Computed values

When Cl diffusing interstitially in orthorhombic TiSi2 in Cmcm (on the way Cl takes a site of Si and pushes that atom out, at the highest saddle for diffusion in three dimensions, Cl next to 3 Si and 4 Ti, host Si displaced off the lattice sites) is calculated with r2SCAN, the minimum Cl-Si distance is 2.27 angstrom, the minimum Cl-Ti distance is 2.30 angstrom, the distance from Cl to the nearest ideal Si lattice site (vacant) is 0.87 angstrom and the Cl jump distance is 1.55 angstrom.